At the hybrid DFT (HSE06) level, Au on Ge's site in rutile GeO2 in P42/mnm (charge -1, spin 1, about D2h symmetry, nucleus: Ge with 6 O at 1.82 to 1.94 Å, 2.92 Å from the atom with the most spin, mean of 2 alike) shows a CQ(⁷³Ge) of -31.2 MHz, a η of 0.12, a Voronoi spin population of the atom of -0.001 electrons, an integrated s spin density inside the atomic PAW sphere of -0.003 electrons and an integrated p spin density inside the atomic PAW sphere of -0.001 electrons.